DFT results

## wurtz-stannite Cu2MgSiS4, erbium replacing copper
r²SCAN with HSE06 band edges results
ZPL position for hole capture by a center of charge 0: 1.56 eV
lattice relaxation energy for hole capture by the 0 charge state: 0.69 eV
average phonon energy for hole capture in charge state 0: 26 meV
classical barrier ΔE_b for non-radiative hole capture in the 0 charge state: 0.28 eV
peak emission energy E_em for hole capture at charge 0 (if radiative): 0.88 eV
photoluminescence linewidth at 300 K for recombination of a valence-band hole with the defect in charge state 0: 0.46 eV